Computed values

When F-43m TiPtSn(110) on F-43m SiGe(110) is calculated with r2SCAN+rVV10, the ideal work of separation (W_sep) is 2.39 J/m², the minimum distance across the interface d_min is 2.44 Å and the interface dipole is -0.70 eV. We ran r2SCAN on PdZn on 6H-SiC(000-1) and found that its energy per unit interface area is 1.67 J/m². When a film of cubic BaF2(110) on MoTe2 monolayer is calculated with r2SCAN+rVV10 (remark: an idealized interface; this method failed its lab check), the ion-relaxed inverse interfacial capacitance Ci⁻¹ is 7.0 m²/F and the added EOT (electronic + ionic response) is 2.4 Å. We ran r2SCAN with HSE06 band edges on ZrSi/ZnS(110) (remark: this method failed a lab check: a barrier's change between two contacts on one III–V crystal; this method failed a lab check: a barrier's change between two nitrides or other such compounds on Si or Ge) and found that its barrier height ΦBn is 0.89 eV and its barrier height ΦBp is 2.47 eV. When an AlB2-type YSi2(11-20)/orthorhombic TaVO5(010) stack is calculated with r2SCAN+rVV10 with HSE06 band edges (remark: this method failed a lab check: a barrier's change between two metals on one substrate), the barrier height ΦBn is 0.00 eV and the barrier height ΦBp is 3.50 eV. We ran r2SCAN+rVV10 with HSE06 band edges on a tetragonal AlInAs2(001) [zincblende (100)]/cubic SrO(100) heterostructure and found that its VBM of the film relative to the substrate is 2.36 eV and its CBM of the film relative to the substrate is -1.02 eV. We ran r2SCAN on B replacing Ge or Si at the interface between Si0.5Ge0.5 and the Si(110) substrate (0.6×10¹⁴ atoms/cm²) (remark: the alloy is an ordered stand-in) and found that its segregation energy from bulk Si is -0.17 eV and its interface segregation energy with respect to a bulk-like site in Si0.5Ge0.5 is 0.07 eV. We ran HSE06 with spin–orbit coupling on the InAlP (In fraction 0.5)/In0.125Al0.875As0.6875P0.3125 heterojunction, pseudomorphic on GaAs(001) and found that its CBM of the second layer relative to the first layer is -0.038 eV, its VBM of the first layer relative to the second layer is -0.174 eV, its theoretical energy gap of the first layer is 2.199 eV and its theoretical energy gap of the second layer is 1.988 eV. When an orthorhombic RuSb2(110)/orthorhombic InPO4(001) heterostructure is calculated with r2SCAN+rVV10 with HSE06 band edges, the VBM of the film relative to the substrate is 1.85 eV and the CBM of the film relative to the substrate is -2.15 eV. When crystalline Zr3WN4 on amorphous HfSiO4 with 2 O/nm² between them is calculated with r2SCAN (remark: a learned potential made the glass; this method failed its lab check), the eWF is 4.271 eV. We ran r2SCAN+rVV10 on I4/mmm Ca2ZnN2(001) on Fm-3m HfO2(111) and found that its ideal work of separation (W_sep) is 0.97 J/m², its minimum distance across the interface d_min is 1.97 Å and its interface dipole is -1.52 eV. We ran r2SCAN on Al_Si substitutional defect at the Ti3SiC2(0001)//4H-SiC(0001) interface (3.05×10¹⁴ atoms/cm²) (remark: the cell has a built-in field; a lone dopant may differ; an idealized interface; this method failed its lab check on Si and Ge) and found that its ΦBn is 2.09 eV and its Schottky barrier height for holes is 0.51 eV. We ran r2SCAN on Na/H-terminated diamond(110) and found that its energy per unit interface area is -0.62 J/m². We ran r2SCAN+rVV10 on a film of C15 YPt2(100) on tetragonal WO3(001) and found that its minimum distance across the interface d_min is 2.18 Å and its interface dipole is -2.99 eV. We ran r2SCAN on YPt3 on 4H-SiC(000-1) and found that its energy per unit interface area is 0.95 J/m². When VNi3/Si(111) is calculated with r2SCAN with HSE06 band edges (remark: this method failed its lab check), the barrier height ΦBn is 0.51 eV and the barrier height ΦBp is 0.61 eV. When C49-TiSi2(010)//Si0.5Ge0.5(001) interface, S on Ge/Si site (0.81×10¹⁴ atoms/cm²) is calculated with r2SCAN (remark: a nearly equal site gives another shift; an idealized interface; this method failed its lab check), the interface segregation energy with respect to a bulk-like site in Si0.5Ge0.5 is -3.31 eV, the segregation energy from bulk C49-TiSi2 is -2.48 eV and the change in n-type Schottky barrier height (doped − undoped) is 0.01 eV. When the Ge/In0.0625Ga0.9375As0.875Sb0.125 heterojunction, pseudomorphic on GaAs(110) is calculated with HSE06 with spin–orbit coupling (remark: this method failed a lab check: barrier for electrons), the CBM of the second layer relative to the first layer is -0.054 eV. When a film of tetragonal HfO2(101) on rhombohedral Ba2BiSbO6(0001) is calculated with r2SCAN+rVV10, the ideal work of separation (W_sep) is 0.88 J/m², the minimum distance across the interface d_min is 1.96 Å and the interface dipole is 1.14 eV. When a film of TiSi2(010) (Fddd) on rhombohedral InGaZnO4(11-20) is calculated with r2SCAN+rVV10 (remark: this method failed a lab check: work of separation), the ideal work of separation (W_sep) is 1.96 J/m². When V3B2 on AlGaAs2(001) is calculated with r2SCAN, the energy per unit interface area is 1.21 J/m². We ran r2SCAN with HSE06 band edges on Ni3In on amorphous Al2O3 (remark: a learned potential made the glass; doubtful) and found that its barrier height ΦBp is 4.313 eV. We ran r2SCAN+rVV10 on F-43m SiC(110) on Pca21 ZrO2(110) and found that its ideal work of separation (W_sep) is 2.59 J/m², its minimum distance across the interface d_min is 1.67 Å and its interface dipole is 1.95 eV. We ran r2SCAN+rVV10 on Ir(111) deposited on rock salt-structured TaC(001) and found that its equilibrium interfacial distance d0 is 2.17 Å.